Computed values

crystal & symmetry & system & method & remark & result \\
\hline
bixbyite yttrium oxide & Ia-3 & interstitial F diffusion, 1- charge state & r²SCAN & - & migration barrier for 3D percolation 1.90 eV \\
InGaAs2 & P-4m2 & Au migration by the interstitial mechanism, ordered zinc-blende, charge +1 & r²SCAN & - & 2D migration barrier in the (0 0 1) plane 0.48 eV; upper bound for the barrier height of long-range 3-D migration 0.52 eV \\
In2O3 & - & Ca migration by the vacancy mechanism, bixbyite, on In's site, paired with a vacancy of In, charge -4 & RPA+ on HSE06's orbitals & The guest and the vacancy have formal charges of one sign, so they may repel, and be kept together only by the definition; this method missed its lab check & migration energy Em for 3D transport 2.16 eV \\
beta-lithium orthotantalate & - & Li vacancy diffusion, ion charge: 1, path: the easiest & r²SCAN on a learned potential's paths & - & migration barrier 0.48 eV \\
Si3N4 & - & Au migration by the interstitial mechanism, β-phase, charge -1 & HSE06 & this method missed its lab check & barrier height for migration in the [0 0 1] direction 0.16 eV \\
zinc blende ZnTe & F-43m & interstitial As diffusion, 1- charge state & HSE06 & - & migration barrier for 3D percolation 0.43 eV \\
SnO2 & P42/mnm & Ta migration by the interstitial mechanism, rutile, charge +3 & HSE06 & At the lowest form or the saddle a carrier is only weakly bound, and spreads over much of the supercell & 2D migration barrier in the (0 0 1) plane 2.02 eV \\
pyroxmangite (manganese metasilicate) & - & Mn vacancy diffusion, ion charge: 2, path: the easiest & HSE06 on a learned potential's paths & - & migration barrier 1.00 eV \\
wurtzite zinc oxide & - & interstitial vanadium diffusion, 3+ charge state, unpaired electrons: 2 & RPA+ on HSE06's orbitals & In r2SCAN a form with the displaced host atom further from the guest, or the host further rearranged, lies up to 0.3 eV below the lowest compact form; this method missed its lab check & migration energy Em for 3D transport 1.33 eV \\
corundum alumina & - & interstitial K diffusion, 1+ charge state & HSE06 & this method missed its lab check & migration energy barrier Em within the (0 0 1) plane 2.81 eV \\
ordered crystalline IGZO & P2/m & interstitial Fe diffusion, 3+ charge state, unpaired electrons: 5 & r²SCAN & - & ΔEm ([0 1 0] direction) 1.21 eV; two-dimensional migration barrier ΔEm in the (0 0 1) plane (upper limit) 1.75 eV \\
polar orthorhombic hafnium oxide & Pca2_1 & vacancy-mediated S diffusion on the O sublattice, 2+ charge state & HSE06 & - & ΔEm ([0 0 1] direction) 1.61 eV; highest saddle-point energy for solute jumps 0.45 eV \\
GaAs & F-43m & W migration by the interstitial mechanism, zinc-blende, charge 0 & r²SCAN & At the highest saddle the closed shell isn't the lowest electronic state; If the spin changes on the way, to 2 unpaired electrons, the barrier in r2SCAN in the smaller cell could be as low as 1.54 eV & migration barrier for 3D percolation 1.86 eV \\
wurtzite gallium nitride & - & interstitial In diffusion, 1+ charge state & r²SCAN & In r2SCAN a form with the displaced host atom further from the guest, or the host further rearranged, lies up to 0.2 eV below the lowest compact form; this method missed its lab check & migration energy barrier Em within the (0 0 1) plane 1.53 eV \\
SrTiO3 & I4/mcm & Pt migration by the interstitial mechanism, tetragonal, charge +2 & r²SCAN & - & migration barrier for 3D percolation 3.53 eV \\
AlN & P63mc & Sn migration by the vacancy mechanism, wurtzite, on Al's site, paired with a vacancy of Al, charge -2 & r²SCAN & - & 2D migration barrier in the (0 0 1) plane 2.73 eV; highest saddle-point energy for solute jumps 1.38 eV; upper bound for the barrier height of long-range 3-D migration 2.81 eV \\
RbBr & - & Rb migration by the vacancy mechanism, rock-salt, charge -1 & CCSD(T) embedded in RPA+ & - & migration energy for a single jump over the shortest distance (4.90 Å) 0.67 eV \\
dihafnium sulfide & P6_3/mmc & S vacancy diffusion, path: the easiest & r²SCAN on a learned potential's paths & - & migration barrier 3.02 eV \\
alpha-zinc pyrovanadate & - & Zn vacancy diffusion, ion charge: 2, path: the easiest & r²SCAN on a learned potential's paths & - & migration barrier 0.92 eV \\
zinc blende indium phosphide & - & interstitial Sb diffusion, 1+ charge state & RPA+ on HSE06's orbitals & - & migration energy Em for 3D transport 0.97 eV \\
rhombohedral yttrium oxyfluoride & - & vacancy-mediated Sn diffusion on the Y sublattice, 2- charge state & HSE06 & this method missed its lab check & migration energy barrier Em within the (0 0 1) plane 3.11 eV \\
zinc blende gallium phosphide & - & vacancy-mediated Mg diffusion on the Ga sublattice, 4- charge state & HSE06 & The guest and the vacancy have formal charges of one sign, so they may repel, and be kept together only by the definition; In r2SCAN a form with the empty site further from the guest, or the host further rearranged, lies up to 0.3 eV below the lowest compact form; The r2SCAN search in 216 sites also met a path whose top is at only about 1.8 eV; this method missed its lab check & migration energy Em for 3D transport 2.14 eV \\
bixbyite scandium oxide & Ia-3 & interstitial Sb diffusion, 1+ charge state & r²SCAN & - & migration barrier for 3D percolation 2.54 eV \\
4H-silicon carbide & - & vacancy-mediated Te diffusion on the Si sublattice, 2- charge state & RPA+ on HSE06's orbitals & this method missed its lab check & migration energy barrier Em within the (0 0 1) plane 4.71 eV \\